Relaxed structures from a DFT study of the gas-phase reaction MoO2(acac)2 + cyclo[NHSiH2NHSiH2] → MoO2(cyclo[NSiH2NHSiH2])(acac) + Hacac; second reactant: a molecular model of a silazane ring of two Si, surface modeled: silicon nitride, Hacac: acetylacetone (enol), acac: acetylacetonate

They can include metastable forms and fragments. Learned potentials proposed many of the starting structures.

A free molecule (5 C, 12 H, 1 Mo, 2 N, 4 O and 2 Si atoms, singlet), relaxed in ωB97X-D3(BJ):
26
pbc="F F F"
Mo 1.293 -1.067 -0.257
C -0.797 -2.128 3.392
H -0.513 -3.182 3.248
H -0.067 -1.686 4.087
H -1.804 -2.072 3.826
C -0.708 -1.416 2.072
O 0.474 -1.446 1.539
C -1.804 -0.776 1.519
H -2.749 -0.791 2.06
C -1.715 -0.047 0.306
C -2.892 0.737 -0.208
H -3.135 0.384 -1.222
H -2.599 1.795 -0.292
H -3.774 0.647 0.439
O -0.663 -0.002 -0.384
N 1.717 0.573 -1.165
Si 3.171 1.267 -1.837
H 3.987 0.314 -2.631
H 4.057 1.912 -0.834
N 2.153 2.334 -2.74
H 2.335 3.096 -3.366
Si 0.694 1.653 -2.083
H -0.2 1.005 -3.073
H -0.106 2.615 -1.28
O 0.804 -2.238 -1.346
O 2.842 -1.48 0.229

The reactants' complex (10 C, 20 H, 1 Mo, 2 N, 6 O and 2 Si atoms, singlet), relaxed in ωB97X-D3(BJ):
41
pbc="F F F"
Mo -1.57 1.261 -0.644
C 0.932 -1.152 -3.513
H 0.453 -0.842 -4.455
H 1.231 -2.206 -3.581
H 1.823 -0.52 -3.377
C -0.022 -0.89 -2.376
O -0.373 0.31 -2.212
C -0.482 -1.962 -1.575
H -0.139 -2.971 -1.803
C -1.397 -1.795 -0.545
C -1.938 -2.967 0.222
H -1.647 -2.876 1.28
H -3.038 -2.943 0.182
H -1.571 -3.922 -0.175
O -1.866 -0.656 -0.161
C 0.971 4.357 -2.252
H 0.565 4.193 -3.262
H 0.426 5.208 -1.815
H 2.04 4.597 -2.316
C 0.712 3.132 -1.421
O -0.543 2.841 -1.302
C 1.751 2.422 -0.844
H 2.769 2.772 -1.015
C 1.553 1.322 0.035
C 2.742 0.702 0.723
H 2.701 -0.39 0.598
H 2.671 0.907 1.803
H 3.697 1.09 0.346
O 0.425 0.835 0.302
O -2.872 1.47 -1.664
O -2.081 1.849 0.842
N -0.546 -2.407 3.819
H -0.221 -3.144 4.416
Si -1.911 -1.34 3.962
H -2.201 -0.882 5.35
H -3.19 -1.864 3.406
N -1.057 -0.241 2.944
H -1.361 0.537 2.383
Si 0.315 -1.273 2.817
H 1.586 -0.761 3.406
H 0.663 -1.8 1.471
